First-principles data

[r2SCAN] SnNbSe2 (space group P-6m2): shear modulus μ = 26.6 GPa, elastic modulus = 70.3 GPa, negative ratio of transverse to axial strain = 0.32, ρ_calc = 6.46 g/cc, bulk modulus (K) = 64.7 GPa, A^U = 4.3
[r2SCAN] Mg15Cu (space group P-6m2): shear modulus μ = 23.2 GPa, elastic modulus = 58.9 GPa, negative ratio of transverse to axial strain = 0.27, ρ_calc = 2.07 g/cc, bulk modulus (K) = 42.2 GPa, A^U = 0.07
[r2SCAN] Ti3VC2Sb2 (space group P3m1, no. 156): shear modulus μ = 78.2 GPa, elastic modulus = 200 GPa, negative ratio of transverse to axial strain = 0.28, ρ_calc = 6.60 g/cc, bulk modulus (K) = 152 GPa, A^U = 0.41
[r2SCAN] Ta2Co5ZnB2 (space group P4/mbm, no. 127): shear modulus μ = 112 GPa, elastic modulus = 289 GPa, negative ratio of transverse to axial strain = 0.29, ρ_calc = 11.4 g/cc, bulk modulus (K) = 230 GPa, A^U = 1.3
[r2SCAN] ordered RhIn0.75Ga0.25 (space group P4/mmm, no. 123): shear modulus μ = 70.2 GPa, elastic modulus = 186 GPa, negative ratio of transverse to axial strain = 0.33, ρ_calc = 10.9 g/cc, bulk modulus (K) = 179 GPa, A^U = 0.63
[r2SCAN+U] MnTaNbO6 (space group P21212, no. 18): shear modulus μ = 67.4 GPa, elastic modulus = 176 GPa, negative ratio of transverse to axial strain = 0.30, ρ_calc = 6.63 g/cc, bulk modulus (K) = 148 GPa, A^U = 0.20
[r2SCAN] Li2LaTa2O7 (space group I4/mmm, no. 139): shear modulus μ = 72.9 GPa, elastic modulus = 181 GPa, negative ratio of transverse to axial strain = 0.24, ρ_calc = 7.24 g/cc, bulk modulus (K) = 94.9 GPa, A^U = 1.3
[r2SCAN] BaTaTeO6 (space group P-31c): shear modulus μ = 27.2 GPa, elastic modulus = 73.8 GPa, negative ratio of transverse to axial strain = 0.36, ρ_calc = 6.18 g/cc, bulk modulus (K) = 73.9 GPa, A^U = 2.3